Computed values

crystal; case; functional; remark; result
non-crystalline SiO₂ with 4.1 surface OH groups per square nanometer; "reaction O-H* + Mo(NMe2)4 → O-Mo(NMe2)3* + HNMe2 (Mo(NMe2)4 = tetrakis(dimethylamido)molybdenum) at a full inhibitor layer of (dimethylamino)trimethylsilane (bound by SiMe3(NMe2) + H* → SiC3H9* + C2H7N; 2.8 per nm²), less one molecule per cell,, 1.45 nm² surface unit cell"; HSE06-D3(BJ)//r²SCAN+rVV10; "not checked against measurements; one patch of a glass that a learned potential made; the slab has a lower form"; reaction energy (from the separated reactants to the separated products) -0.24 eV
otherwise bare anatase TiO₂(101) slab carrying 1.7 adsorbed HCl per nm²; surface unit cell of 1.16 nm²; RPBE//r²SCAN+rVV10; -; shift of the vacuum level from the unmodified surface (against the potential deep in the slab) 0.47 eV
amorphous Si3N4 with 4.3 NH2 and 4.3 NH per nm², carrying the product of Mo(cht)(CO)3 → Mo(cht)(CO)2* + CO; reaction Mo(cht)(CO)2* + H2 → MoH(cht)(CO)2* + H* (with that H on an atom that held the fragment), 1.16 nm² cell; optB88-vdW//r²SCAN+rVV10; "not checked against measurements; a lower path may exist; its edge-sharing tetrahedra may be unusually reactive; one patch of a glass that a learned potential made; the adsorbed and transition states count from slightly different forms of the surface; the reference surface relaxed to a lower form; the slab has a lower form"; activation barrier (from the adsorbed state) 1.08 eV
4H-SiC; P–N defect pair (P_Si–N_C), 4H polytype, charge 0, on the C site with 4 Si at 1.88 to 1.90 Å and the Si site with 4 C at 1.88 to 1.89 Å, atom: N with 3 Si at 1.78 Å, part of the defect; r²SCAN ΔSCF; such values missed their lab check; "core-level N 1s binding-energy shift (relative to N on C's site at charge +1) -1.88 eV; initial-state part of the N 1s shift (relative to N on C's site at charge +1) -2.08 eV; final-state (screening) part of the N 1s shift (relative to N on C's site at charge +1) 0.20 eV"
H₂_ad → 2 H_ad on Ir(111) with a preadsorbed Zn layer of 15.5 atoms nm⁻²; 1.03 nm² surface supercell; r²SCAN+rVV10//rev-vdW-DF2; "the same calculation in rev-vdW-DF2 missed its lab check on clean surfaces' barriers; only an estimate, as no saddle converged; the clean surface's value is doubtful; it binds differently on the clean surface"; energy of the transition state less that on the clean surface, both relative to the gas 1.37 eV
isolated neutral Zn–Ag diatomic system; classical trajectories on the repulsive branch of the lowest potential curve found, Ag impinging on stationary Zn, laboratory impact energy; scalar-relativistic r²SCAN; not checked against measurements; "nuclear stopping cross section (at 265 eV) 542 eV Å²; nuclear stopping cross section (at 795 eV) 1030 eV Å²; nuclear stopping cross section (at 2650 eV) 1850 eV Å²; nuclear stopping cross section (at 7950 eV) 2990 eV Å²"
freestanding (100)-oriented antipolar Pbca ZrO₂ thin film with a thickness of 7 cation layers; clean slab, indexed to a 10.1 × 5.3 × 5.1 Å bulk cell; r²SCAN+rVV10; not checked against measurements; "mean cation Bader charge in cation layer 1 (counted from the face with the higher vacuum level) 2.60 e; mean cation Bader charge in cation layer 2 (counted from the face with the higher vacuum level) 2.68 e; mean cation Bader charge in cation layer 3 (counted from the face with the higher vacuum level) 2.67 e; mean cation Bader charge in cation layer 4 (counted from the face with the higher vacuum level) 2.68 e; mean cation Bader charge in cation layer 5 (counted from the face with the higher vacuum level) 2.68 e; mean cation Bader charge in cation layer 6 (counted from the face with the higher vacuum level) 2.67 e"
gaseous SiBr(NMe2)3; name: bromotris(dimethylamino)silane; B2GP-PLYP-D3(BJ)//ωB97X-D3(BJ); "not checked against measurements; the ion is at best metastable; a dipole-bound anion wouldn't show in this basis"; adiabatic electron affinity -0.73 eV
gas-phase dissociative electron attachment e⁻ + SiMe3(StBu) → SiMe3 + StBu⁻; -; ωB97M-V//ωB97X-D3(BJ); not checked against measurements; thermochemical threshold energy at 0 K 1.88 eV
a shorted capacitor of tetragonal (P4mm) PbTiO3 (001) between Pt(001) electrodes; 17 cation planes thick, ending in PbO, fcc Pt strained to fit the film, abrupt single-domain model, with La in place of all the outermost cations at its top interface, polarized toward the top interface; PBEsol on r²SCAN+rVV10 geometries; "not checked against measurements; carriers spilled into the film in r2SCAN+rVV10, so barriers and fields reflect a pinned band edge, not the interface"; out-of-plane electric field in the film (negative if it opposes the polarization) -4.1 MV/cm
Ga₂O₃ (amorphous); "O atom (neighbours Ga at 1.87 Å (which has 4 O), Ga at 1.89 Å (5 O), Ga at 1.89 Å (4 O); 3.48 Å from the defect) at an O vacancy holding two H (charge 0; as two H on metals; the missing O was bonded to 3 Ga; nearest metals Ga at 1.6 Å, Ga at 1.8 Å, Ga at 2.7 Å, Ga at 2.8 Å and Ga at 3.4 Å)"; r²SCAN ΔSCF; "not checked against measurements; a learned potential made the glass"; core-level O 1s binding-energy shift (relative to its element's mean in the defect-free film) 0.95 eV
HfO₂:Ca (Pca2₁, 3.12% cation-site substitution, 1.56% of O sites vacant for charge balance); (001) epitaxial film, biaxial strain of 0%, alloy modelled by one Hf₃₁CaO₆₃ SQS, spatially uniform switching via a tetragonal structure; r²SCAN+rVV10; -; "volume per cation site (at the transition state) 33.30 Å³; computed band gap (at the transition state) 4.60 eV"